Compound  Symmetry  Theory  Result  measured
Li2In2Sn2Sb3As  Fmm2  DFT-PBE  density 5.121 g/cm³; mean distance to the nearest neighbour 2.761 Å; lattice constant a 8.867 Å; lattice constant b 11.22 Å; lattice constant c 12.01 Å; mean distance from the In site to its 6 nearest neighbours 2.982 Å  -
spinel NiCo2O4  Fd-3m  DFT-r2SCAN  density 6.198 g/cm³; mean distance to the nearest neighbour 1.909 Å; lattice constant a 8.019 Å; mean distance from the O site to its 4 nearest neighbours 1.910 Å  density 6.015 g/cm³ (spinel, X-ray density), a = 8.121 Å (spinel)
Cs2PdF6  Fm-3m  DFT-PBEsol  density 4.520 g/cm³; mean distance to the nearest neighbour 2.200 Å; lattice constant a 8.940 Å; mean distance from the F site to its first shell of neighbours 1.921 Å  a = 9.01 Å (cubic)
Ge5S3Te2  I4/mmm  DFT (LDA)  density 5.528 g/cm³; mean distance to the nearest neighbour 2.634 Å; lattice constant a 3.944 Å; lattice constant c 27.60 Å; mean distance from the Ge site to its 6 nearest neighbours 2.783 Å  -
Sr3PSb  Pmm2  DFT-PBEsol  density 3.456 g/cm³; mean distance to the nearest neighbour 3.071 Å; lattice constant a 4.811 Å; lattice constant b 5.581 Å; lattice constant c 7.437 Å; mean distance from the Sr site to its first shell of neighbours 3.378 Å  -
TiSnS2Se2  P3m1  r2SCAN+D3(BJ)  density 4.742 g/cm³; mean distance to the nearest neighbour 2.542 Å; lattice constant a 3.621 Å; lattice constant c 11.98 Å; mean distance from the Ti site to its 6 nearest neighbours 2.517 Å  -
LaVO2S  P4/mmm  DFT-PBE  density 5.637 g/cm³; mean distance to the nearest neighbour 2.231 Å; lattice constant a 3.987 Å; lattice constant c 4.704 Å; mean distance from the V site to its 4 nearest neighbours 1.994 Å  -
Sc3C2I  P-3m1  DFT-PBE  density 4.611 g/cm³; mean distance to the nearest neighbour 2.439 Å; lattice constant a 3.507 Å; lattice constant c 9.666 Å; mean distance from the Sc site to its first shell of neighbours 2.368 Å  -